Calculated properties

PET-OMAD-S (machine-learned potential) run on YAuZn (space group Pnma) finished: G_H = 24.37 GPa, isotropic Young's modulus in the Voigt–Reuss–Hill (VRH) scheme = 67.02 GPa, maximum zone-centre vibrational frequency of the computational cell = 198.6 cm-1, Poisson's ratio (Hill) = 0.375, longitudinal wave velocity of the polycrystalline aggregate = 3.523 km s⁻¹, aggregate shear-wave velocity V_S = 1.575 km s⁻¹
MACE-MPA-0 (machine-learned potential) run on Li4Cu5 (space group #139) finished: G_H = 26.11 GPa, isotropic Young's modulus in the Voigt–Reuss–Hill (VRH) scheme = 68.39 GPa, elastic constant C11 = 113.1 GPa, elastic constant C12 = 19.66 GPa, elastic constant C13 = 47.51 GPa, elastic constant C33 = 82.63 GPa
DFT-r2SCAN run on La4Ti3O12 (space group #148), -0.8% isotropic strain within the (0001) plane finished: electron band mass = 1.83 m₀
DFT-r2SCAN run on rhombohedral KO3I finished: lattice parameter a = 6.233 angstrom, density ρ = 4.031 g/cm3 [measured: KO3I (monoclinic): density 3.93 g/cm³ (305 K)]
rev-vdW-DF2 run on CBrN (space group #59) finished: V/N = 22 Å³/atom
DFT-HSE06 run on CsLiTeSe (space group #156) finished: formation enthalpy = -0.9 eV per atom
PBEsol+DMFT run on Ba2SrRuSe6 (space group R-3) finished: max. long-lived d moment (PM state) = 1.969 μB, maximum short-time (τ = 0) d-shell moment = 2.384 μB
PBEsol+SOC run on L12 VRh3 finished: calculated E_gap = 0.0 eV